DFT results

Formula & System & Theory & Remark & Net s spin on the atom (in its PAW sphere) [electrons] & Net p spin on the atom (in its PAW sphere) [electrons] \\
\hline
amorphous InGaZnO$_4$ (a-InGaZnO$_4$) & O atom (neighbours Ga at 1.85 Å (which has 4 O), Zn at 1.94 Å (4 O), Zn at 1.98 Å (4 O); 2.39 Å from the defect) at interstitial H (charge 0; as H on metal; nearest metals Zn at 2.0 Å, Ga at 2.3 Å, Ga at 2.5 Å, Zn at 2.6 Å and Zn at 2.7 Å) & LAK on r²SCAN geometries & a learned potential made the glass; the structure isn't a minimum in HSE06; this form is never the stable one in HSE06 & 0.003 & 0.052 \\